With transition-state theory on r2SCAN+rVV10 (no better than guessing on published processes), we obtain for the initial uptake of (ethylcyclopentadienyl)(pyrrolyl)ruthenium after the inhibitor bis(dimethylamino)dimethylsilane (100 Pa; a full layer wherever it stays) on bare Ru(0001) surface relative to amorphous SiO2 with 4.1 OH nm⁻² (under 10 Pa of precursor) (remark: this method missed its lab check on sticking probabilities; first steps on ideal surfaces, not a film's selectivity; one patch of a glass that a learned potential made; the slab has a lower form; this approach missed its lab check on selectivity; uptake on Ru(0001) may be too high; uptake on SiO2 is rough) a log10 of the uptake rate ratio of Ru(0001) to SiO2 at 150 °C of 5.3, a log10 of the uptake rate ratio of Ru(0001) to SiO2 at 250 °C of 3.3 and a log10 of the uptake rate ratio of Ru(0001) to SiO2 at 350 °C of 2.0.